Formula & Symmetry & System & Theory & Remark & Result \\
\hline
TiPt$_9$Cu$_2$ & #123 & neutral vacancy on the Cu sublattice, 48-atom cell, from the pure elements & r2SCAN meta-GGA & - & defect formation enthalpy ΔH$_f$ 1.06 eV \\
Hf$_4$ZrTiS$_2$Se$_{10}$ & #1 & - & MS-B86bl & doubtful: it includes the strain energy of another functional's geometry & ΔH$_f$ -1.31 eV atom⁻¹ \\
Li$_2$MgTiO$_4$ & #119 & (100)-oriented surface, 8.1 Å film & WC & - & conduction band minimum below the vacuum level 2.52 eV \\
RhPt$_4$Pd$_7$ & #164 & Pt-site Au (site 2 of 2), 25% Au & HSE06 hybrid DFT & - & near-Fermi-level density of states (DOS, window half-width ≈ 0.4 eV) 1.074 states/eV per atom \\
Ir & P63/mmc & (0001) surface, 6.6 Å film & r2SCAN+SOC & - & γ$_{surf}$ 2.52 J m⁻² \\
ErAgTe$_2$ & #113 & (001)-oriented surface, 9.4 Å film & HSE06 hybrid DFT & - & maximum site-projected spin moment 2.966 μ_B \\
K$_2$AuI$_5$ & #12 & - & HSE06 hybrid DFT & - & ΔH$_f$ -0.92 eV atom⁻¹ \\
In4Ga4As3Sb5 & Pmm2 & neutral As interstitial, 32-atom cell, from the pure elements & PET-OMAD-S+D3(BJ) (machine-learned potential) & - & defect formation enthalpy ΔH$_f$ 1.64 eV \\
TiTaGe & I4/mmm & (001) surface, 7.1 Å film & DFT (PBEsol) & - & calculated electronic band gap 0.00 eV \\
MgPd$_2$Ga & #123 & Ga-site Cd, 1 in 8 & DFT-LDA & - & near-Fermi-level density of states (DOS, window half-width ≈ 0.4 eV) 0.381 states/eV per atom \\
MgCdSSe & #26 & S-site Bi, 1 in 8 & r2SCAN+D3(BJ) & - & cell spin magnetic moment 1 μ_B; maximum site-projected spin moment 0.334 μ_B \\
PdAu$_4$Ag$_3$ & #139 & - & HSE12s & - & near-Fermi-level density of states (DOS, window half-width ≈ 0.2 eV) 0.253 states/eV per atom \\
W$_3$MoSe$_6$Te$_2$ & #25 & - & r2SCAN+D3(BJ) & - & cell length a 3.359 Å; unit-cell edge length b 13.41 Å; unit cell dimension c 5.811 Å \\
Ba2ScIrO6 & Fm-3m & neutral Ba interstitial, 30-atom cell, from the pure elements & r2SCAN+rVV10 & doubtful: it includes the strain energy of another functional's geometry & defect formation enthalpy ΔH$_f$ 7.14 eV \\
PtPd$_{14}$Cu & #38 & neutral Pt-on-Pd antisite defect (site 1 of 7), 48-atom cell & r2SCAN+rVV10 & - & near-Fermi-level density of states (DOS, window half-width ≈ 0.4 eV) 1.548 states/eV per atom \\
Ba2SnBi2 & P4/mbm & (100) surface, 16.8 Å film & DFT (PBEsol) & - & near-Fermi-level density of states (DOS, window half-width ≈ 0.2 eV) 0.440 states/eV per atom \\